DFT results

freestanding (010)-oriented ZrO<sub>2</sub> thin film 6 cation layers thick, cut from the ferroelectric orthorhombic Pca2_1 phase, clean 2×1 slab, polar direction c, 1 V_O and 2 substitutional Al on Zr sites per 54 Å² cell, dopants in cation layer 2 (surface = 1) by one-shot HSE06 on r²SCAN+rVV10 orbitals and geometries (remark: the same calculation in r2SCAN+rVV10 missed its lab check; the doped film is only metastable with the dopants in the middle; includes a rearrangement of a face with the dopants in the middle) => segregation energy from the film's middle (negative if favorable) -0.076 eV per Al
slab model of the monoclinic HfO<sub>2</sub> (001) surface (P21/c, free-standing, 6 cation layers), 2×1 cell, bare, 1 Al on Hf sites and 1 F on O sites per 53 Å² cell, dopants in the second cation layer by PBEsol on r²SCAN+rVV10 geometries (remark: the same calculation in r2SCAN+rVV10 missed its lab check) => segregation energy from the film's middle (negative if favorable) -0.275 eV per Al